Computed values

Crystal  Symmetry  Theory  Density of states N(E) averaged over approximately EF ± 0.4 eV [states/eV per atom]
Rh₃IrCa₂  R3̄m, No. 166  DFT (LDA)  1.121